Calculated properties

bare Cu(100), ordered monolayer of the phosphonic acid C12H27O3P (R-PO(OH)2 → RPO3* + H2, R = dodecyl)
functional: optB88-vdW on rev-vdW-DF2 geometries
remark: not checked against measurements; a small difference, which magnifies errors
differential reaction energy per molecule from 3.94 to 4.51 molecules/nm² (negative = favorable): -0.5 eV
differential reaction energy per molecule from 4.51 to 5.26 molecules/nm² (negative = favorable): 1.9 eV

silanol-terminated (101) alpha-cristobalite SiO₂ with 4.9 Q³ Si-OH sites per nm², ordered monolayer of the silanetriol C11H26O4Si (O-H* + R-Si(OH)3 → O-Si(OH)2R* + H2O, R = 11-hydroxyundecyl)
functional: rev-vdW-DF2
remark: not checked against measurements; the silanes aren't cross-linked; a small difference, which magnifies errors
differential reaction energy per molecule from 2.45 to 4.90 molecules/nm² (negative = favorable): -1.7 eV

pristine Mo(110), inhibitor layer of phenol (bound by phenol → C6H5O* + ½ H2), 1.54 nm² supercell
functional: optB88-vdW//r²SCAN+rVV10
remark: r2SCAN+rVV10 missed its lab check on layers' densities and losses; its electronic state is in doubt
coverage-dependent reaction energy per added molecule (2.6 to 3.3 molecules per nm²): -0.26 eV

hydroxylated α-Al₂O₃(0001) (15.3 bridging OH/nm²), ordered monolayer of the aminosilane C16H21NSi (O-H* + R-SiMe2(NMe2) → O-SiMe2R* + HNMe2, R = biphenyl-4-yl)
functional: rev-vdW-DF2
remark: not checked against measurements; a small difference, which magnifies errors
differential reaction energy per molecule from 2.04 to 2.56 molecules/nm² (negative = favorable): 0.2 eV

bare (101) surface of anatase TiO₂, ordered monolayer of the amine C6H7N (R-NH2 → RNH2*, R = phenyl)
functional: BEEF-vdW on rev-vdW-DF2 geometries
remark: not checked against measurements; a small difference, which magnifies errors
differential reaction energy per molecule from 2.58 to 3.45 molecules/nm² (negative = favorable): -0.9 eV
differential reaction energy per molecule from 3.45 to 5.17 molecules/nm² (negative = favorable): 0.6 eV

pristine Co(0001), inhibitor layer of butanal (bound by butanal → C4H7O* + ½ H2), 1.47 nm² supercell
functional: r²SCAN+rVV10
remark: this method missed its lab check on layers' densities and losses
coverage-dependent reaction energy per added molecule (4.1 to 4.8 molecules per nm²): -1.05 eV
coverage-dependent reaction energy per added molecule (4.8 to 5.4 molecules per nm²): -0.49 eV
coverage-dependent reaction energy per added molecule (5.4 to 6.1 molecules per nm²): -0.59 eV
coverage-dependent reaction energy per added molecule (6.1 to 6.8 molecules per nm²): 1.05 eV

pristine W(110), inhibitor layer of phenol (bound by phenol → C6H5O* + ½ H2), 1.48 nm² supercell
functional: RPBE//r²SCAN+rVV10
remark: r2SCAN+rVV10 missed its lab check on layers' densities and losses
coverage-dependent reaction energy per added molecule (0 to 0.7 molecules per nm²): -1.38 eV
coverage-dependent reaction energy per added molecule (0.7 to 1.3 molecules per nm²): -1.36 eV
coverage-dependent reaction energy per added molecule (1.3 to 2 molecules per nm²): -1.25 eV
coverage-dependent reaction energy per added molecule (2 to 2.7 molecules per nm²): 0.15 eV

clean ruthenium (0001) surface, ordered monolayer of the phosphonic acid C4H11O3P (R-PO(OH)2 → RPO3H* + ½ H2, R = butyl)
functional: BEEF-vdW on rev-vdW-DF2 geometries
remark: not checked against measurements; a small difference, which magnifies errors
differential reaction energy per molecule from 3.17 to 3.97 molecules/nm² (negative = favorable): -1.8 eV
differential reaction energy per molecule from 3.97 to 4.54 molecules/nm² (negative = favorable): -1.3 eV

Si(111), with one H on each top Si atom, ordered monolayer of the alkene C10H20 (Si-H* + R-CH=CH2 → Si-CH2CH2R*, R = octyl)
functional: BEEF-vdW on rev-vdW-DF2 geometries
remark: not checked against measurements; a small difference, which magnifies errors
differential reaction energy per molecule from 3.13 to 3.91 molecules/nm² (negative = favorable): -1.9 eV
differential reaction energy per molecule from 3.91 to 5.21 molecules/nm² (negative = favorable): 1.6 eV

bare Cu2O(111), ordered monolayer of the alcohol C12H26O (R-OH → RO* + H*, R = dodecyl, H* on a surface anion)
functional: BEEF-vdW on rev-vdW-DF2 geometries
remark: not checked against measurements; a non-stoichiometric surface may be more stable; a small difference, which magnifies errors; at one density or more, not every molecule is bonded to the surface; at one density or more, protons moved, so the layer isn't quite the equation's product; at one density or more, includes a rearrangement of the surface
differential reaction energy per molecule from 3.23 to 4.84 molecules/nm² (negative = favorable): -1.0 eV

bare monoclinic HfO2(-111), ordered monolayer of the phosphonic acid C11H23O3P (R-PO(OH)2 → RPO3H* + H*, R = undec-10-enyl, H* on a surface anion)
functional: rev-vdW-DF2
remark: not checked against measurements; a small difference, which magnifies errors; at one density or more, a proton has passed between the heads, so the equation gives their average form; at one density or more, protons moved, so the layer isn't quite the equation's product
differential reaction energy per molecule from 2.29 to 4.58 molecules/nm² (negative = favorable): -2.4 eV

bare wurtzite ZnO(10-10), ordered monolayer of the phosphonic acid C12H27O3P (R-PO(OH)2 → RPO3H* + H*, R = dodecyl, H* on a surface anion)
functional: BEEF-vdW on rev-vdW-DF2 geometries
remark: not checked against measurements; a small difference, which magnifies errors; at one density or more, protons moved, so the layer isn't quite the equation's product
differential reaction energy per molecule from 2.39 to 2.98 molecules/nm² (negative = favorable): -2.8 eV

amorphous Si3N4 with 4.3 NH2 and 4.3 NH per nm², inhibitor layer of isopropanol (bound by iPrOH → C3H7O* + H*, opening a bond of the surface), 1.16 nm² cell
functional: r²SCAN+rVV10
remark: this method missed its lab check on layers' densities and losses; one more molecule would fit; one patch of a glass that a learned potential made; sensitive to the site; the slab has a lower form; this layer may not form
coverage-dependent reaction energy per added molecule (0.9 to 1.7 molecules per nm²): -1.60 eV
coverage-dependent reaction energy per added molecule (1.7 to 2.6 molecules per nm²): -0.85 eV

bare (001) face of TiSi₂ in the C54 structure (Strukturbericht notation), inhibitor layer of trimethoxy(propyl)silane (bound by Si(nPr)(OMe)3 → SiC5H13O2* + CH3O*), 1.57 nm² supercell
functional: optB88-vdW//r²SCAN+rVV10
remark: r2SCAN+rVV10 missed its lab check on layers' densities and losses; sensitive to the site; the slab has a lower form
coverage-dependent reaction energy per added molecule (0 to 0.6 molecules per nm²): -2.73 eV
coverage-dependent reaction energy per added molecule (0.6 to 1.3 molecules per nm²): -2.87 eV
coverage-dependent reaction energy per added molecule (1.3 to 1.9 molecules per nm²): -1.55 eV

amorphous WO₃ slab with a surface OH density of 4.1 per nm², modeling the native oxide on tungsten, inhibitor layer of (dimethylamino)trimethylsilane (bound by SiMe3(NMe2) + H* → SiC3H9* + C2H7N), 1.46 nm² supercell
functional: ωB97M-V//r²SCAN+rVV10
remark: r2SCAN+rVV10 missed its lab check on layers' densities and losses; one patch of a glass that a learned potential made; sensitive to the site
coverage-dependent reaction energy per added molecule (0 to 0.7 molecules per nm²): -1.24 eV
coverage-dependent reaction energy per added molecule (0.7 to 1.4 molecules per nm²): -1.15 eV
coverage-dependent reaction energy per added molecule (1.4 to 2 molecules per nm²): -1.15 eV
coverage-dependent reaction energy per added molecule (2 to 2.7 molecules per nm²): -0.41 eV
coverage-dependent reaction energy per added molecule (2.7 to 3.4 molecules per nm²): 0.69 eV

clean (100) surface of TiN, inhibitor layer of dichlorodimethylsilane (bound by SiMe2Cl2 → SiC2H6Cl* + Cl*), 1.78 nm² supercell
functional: optB88-vdW//r²SCAN+rVV10
remark: r2SCAN+rVV10 missed its lab check on layers' densities and losses; its electronic state is in doubt
coverage-dependent reaction energy per added molecule (0 to 0.6 molecules per nm²): -1.56 eV
coverage-dependent reaction energy per added molecule (0.6 to 1.1 molecules per nm²): -1.65 eV
coverage-dependent reaction energy per added molecule (1.1 to 1.7 molecules per nm²): -1.61 eV
coverage-dependent reaction energy per added molecule (1.7 to 2.2 molecules per nm²): -0.61 eV